Calculated properties

Q: What does DFT-LDA give for the point defect F_{O} (6-fold site) in hexagonal lanthana (under +1% of biaxial strain in the (0001) plane, 1 in 18) (remark: doubtful)?
A: The net spin moment of the cell is 0.000 μB and the largest spin moment on one atom is 0.000 μB.

Task: estimate the DFT (PBEsol) result for the (11-20) Al1 Ga1 O3 surface (space group R3c, No. 161) (9.8 Å film).
Answer: electron affinity 4.83 eV

Task: estimate the DFT (PBEsol) result for the (10-10) hcp elemental silver surface (7.5 Å film).
Answer: work function 4.56 eV
Experimentally, Ag (fcc, Fm-3m) has a work function of 4.3 eV.

Q: What does DFT (PBEsol) give for a neutral Ti-on-Al antisite in Ti2CuAl (space group Pmmm) (32-atom cell)?
A: The mean outward shift of the defect site's first shell of neighbours is 0.006 Å and the largest shift of a host atom is 0.039 Å.

Q: What does DFT (PBEsol) give for the (0001) corundum vanadium(III) oxide surface (7.1 Å film) (remark: doubtful)?
A: The surface energy is 1.76 J/m².

Q: What does DFT (PBE) give for the neutral point defect Va_{Ti} (site 3 of 3) in ordered Zr0.25Ti0.75Si (space group Pm, No. 6) (32-atom cell, from the pure elements) (remark: doubtful: it includes the strain energy of another functional's geometry)?
A: The defect formation energy is 3.46 eV.

Q: What does DFT (PBE) give for the neutral point defect Ta_{Hf} in C2 Hf1 Ta1 (space group R-3m, No. 166) (28-atom cell, from the pure elements)?
A: The defect formation energy is 0.81 eV.

Task: estimate the DFT (PBE) result for the (11-20) B1 Ga1 N1 P1 surface (space group R3m, No. 160) (9.6 Å film).
Answer: surface energy 1.19 J/m²

Q: What does DFT-LDA give for the point defect Ge_{Al} in ordered Ga0.5Al0.5P (space group R3m, No. 160) (1 in 7) (remark: doubtful: it includes the strain energy of another functional's geometry)?
A: The substitution energy is 2.15 eV.

Task: estimate the r2SCAN meta-GGA result for ordered HgS0.6Te0.4 (space group R3m, No. 160).
Answer: lattice constant a 4.370 Å, lattice constant c 53.84 Å, density 7.577 g/cm³, mean distance to the nearest neighbour 2.615 Å and shortest distance between two atoms 2.538 Å

Q: What does r2SCAN meta-GGA give for the (110) tetragonal silver thiogallate surface (10.0 Å film)?
A: The surface energy is 0.46 J/m².

Task: estimate the HSE06@PBE result for the (010) Cd2 Mg1 Se1 Te2 surface (space group Cm, No. 8) (4.5 Å film).
Answer: computed smallest direct gap 3.032 eV

Task: estimate the DFT (PBEsol) result for the (11-20) Cd1 Pb3 S4 surface (space group R-3m, No. 166) (4.1 Å film).
Answer: surface energy 0.24 J/m²

Task: estimate the r2SCAN meta-GGA result for the point defect Se_{Te} in rock-salt lead(II) telluride (1 in 16).
Answer: lattice constant a 6.517 Å, mean distance from the doped site to its 6 nearest neighbours 3.174 Å and change in volume per atom -0.947 %

Task: estimate the DFT (PBE) result for the (001) surface plane of FeGa3 (iron trigallide) (space group P42/mnm, No. 136) (13.1 Å film) (remark: doubtful).
Answer: mean distance to the nearest neighbour 2.407 Å, distance between the film's outermost nuclei 12.96 Å and shortest distance between two atoms 2.333 Å

Q: What does PET-OMat-S (machine-learned potential) give for ordered Ge0.125Si0.875 (space group Cmm2, No. 35)?
A: The energy of formation is 0.10 eV per atom.